Formula & System & Method & V-O Wiberg bond order (bond to the leaving group) & IAO-derived charge of the vanadium center [e] & Intrinsic atomic orbital (IAO) charge of the departing oxygen [e] & Wiberg bond index of the forming V–O bond \\
\hline
first transition state in the aqueous cleavage of the V-O bond of VO(OH)2-OVO(OH)2 (a cluster model of V2O5) by H2O2 (keeping its O-O bond) & 3 further explicit waters, etchant at 1 mol/L, a path on which the metal first binds the new group; at this point: V-O forms & ωB97M-V/SMD//B3LYP-D4 & 0.64 & 1.44 & -0.79 & 0.06 \\